First-principles data

At the r2SCAN+rVV10 level, C3H5F5O2S (P21/c) shows a nearest neighbours (H–O) of 1.01 Å, a nearest neighbours (C–H) of 1.09 Å, a nearest neighbours (C–O) of 1.23 Å and a nearest neighbours (S–F) of 1.60 Å. According to r2SCAN, Rh₂RuTi₃ (P4/mmm, no. 123) has a nearest neighbours (Ti–Rh) of 2.66 Å and a nearest neighbours (Ti–Ru) of 2.66 Å. According to r2SCAN+rVV10, KSmIn2Br6 (R3) has a hole mass (in the ab plane) of 3.0 m_e and a hole mass (along c) of 13 m_e. According to r2SCAN+rVV10, Sr5Ga2P6 (Pbam) has an electron density of states mass of 0.87 m_e, an effective density of conduction states at 300 K of 2e+19 per cm³, a distance to the next conduction band of 0.00 eV, a hole mass of 0.68 m_e, a hole density of states mass of 2.4 m_e and an effective density of valence states at 300 K of 9.2e+19 per cm³. According to HSE06, Pd₃La₃Sb₄ (I4̄3d, no. 220) has a computed band gap of 0.00 eV. According to r2SCAN, AlMg₂Y (F4̄3m, no. 216) has a formation energy of -0.18 eV/atom. According to r2SCAN, Pt₂PdSr₆ (P3̄1m, no. 162) has a resistivity times mean free path along worst axis of 64.9 ×10⁻¹⁶ Ω m². According to r2SCAN+U, MnFr₃F₆ (I4/mmm, no. 139) has a formation energy of -2.91 eV/atom.